Formula & System & Functional & Remark & Activation energy for defect diffusion (charge +1, 100–400 °C) [eV] & Arrhenius pre-exponential of the diffusivity as log10(D$_{0}$ in cm²/s), q = +1, T = 100–400 °C \\
\hline
interstitially incorporated H in amorphous In–Ga–Sn–Zn–O (atomic ratio In:Ga:Sn:Zn = 2:1:1:2) & 145-atom sample no. 1 & HISS + transition-state theory with r2SCAN prefactors & a learned potential made the glass; the activation energy is too high, to judge by measurements on In-Ga-Zn oxides & 1.52 & -1.0 \\